First-principles data

r2SCAN meta-GGA gives PtSrGe [P213] a G of 22 GPa and a modulus of elasticity of 61 GPa.

r²SCAN+rVV10 predicts that SnSr3Te4 [R-3m] has a G of 24 GPa and a modulus of elasticity of 59 GPa.

r2SCAN meta-GGA predicts that MgB12C2 [Imma] has a G of 227 GPa and a modulus of elasticity of 514 GPa.

r2SCAN meta-GGA gives TaW2 [Fmmm] a G of 111 GPa and a modulus of elasticity of 295 GPa.

r2SCAN meta-GGA predicts that AlTiGe [Cmcm] has a G of 83 GPa and a modulus of elasticity of 202 GPa.

r2SCAN meta-GGA gives HgAg2GeSeS3 [Cm] a G of 15 GPa and a modulus of elasticity of 42 GPa.

r2SCAN meta-GGA predicts that iron thiosilicate (Fe2SiS4) [P-42m] has a G of 29 GPa and a modulus of elasticity of 73 GPa.

r2SCAN meta-GGA predicts that SnMgO2F2 [Pmma] has a G of 71 GPa and a modulus of elasticity of 184 GPa.

r²SCAN+U gives K2Mn2VO8As [R3] a G of 25 GPa and a modulus of elasticity of 66 GPa.

r²SCAN+rVV10 gives Cu7Pd2Te12 [P-31m] a G of 23 GPa and a modulus of elasticity of 63 GPa.

r2SCAN meta-GGA gives ScAlF6 [P312] a G of 50 GPa and a modulus of elasticity of 121 GPa.

r2SCAN meta-GGA predicts that Sn2Cu3KO6 [C2/m] has a G of 42 GPa and a modulus of elasticity of 113 GPa.

r2SCAN meta-GGA predicts that Zn4PtPd3 [I4/mmm] has a G of 64 GPa and a modulus of elasticity of 172 GPa.

r2SCAN meta-GGA gives Y5NbMo2O16 [P2/c] a G of 55 GPa and a modulus of elasticity of 144 GPa.

r2SCAN meta-GGA gives ZnAlSiN3 [Cm] a G of 126 GPa and a modulus of elasticity of 315 GPa.

r²SCAN+U gives Nd2CuO4 [Cmce] a G of 65 GPa and a modulus of elasticity of 169 GPa.

r2SCAN meta-GGA gives Hf4C3 [R-3m] (without spin polarization) a G of 94.6 GPa and a modulus of elasticity of 243 GPa.

r2SCAN meta-GGA predicts that Cd2CuTlSb2Se4S2 [I-42m] has a G of 12 GPa and a modulus of elasticity of 31 GPa.

r²SCAN+rVV10 predicts that ReTa5Cs6OCl4F30 [P1] has a G of 7 GPa and a modulus of elasticity of 18 GPa.

r²SCAN+rVV10 gives AlCd2CuSe4 [I-42m] a G of 20 GPa and a modulus of elasticity of 54 GPa.

r2SCAN meta-GGA predicts that CoBO3 [C2/c] has a G of 194 GPa and a modulus of elasticity of 474 GPa.

r2SCAN meta-GGA predicts that Al3Cs3OSe4S [P21/c] has a G of 7 GPa and a modulus of elasticity of 20 GPa.

r2SCAN meta-GGA predicts that Li2AuSn2 [I41/amd] has a G of 20 GPa and a modulus of elasticity of 54 GPa.

DFT (PBEsol) predicts that CdOs5Ti6 [P4/mmm] has a G of 114 GPa and a modulus of elasticity of 291 GPa.